First-principles data

When B2Si2Ge2AsP (P-4) is calculated with WC (remark: doubtful: it includes the strain energy of another functional's geometry), the excess enthalpy over a mechanical mixture of P-4 BSiGeAs and P-4 BSiGeP is 4.576 meV per atom.
When B4Si4Ge4AsP3 (P-4) is calculated with PBEsol, the excess enthalpy over a mechanical mixture of P-4 BSiGeAs and P-4 BSiGeP is 6.527 meV per atom.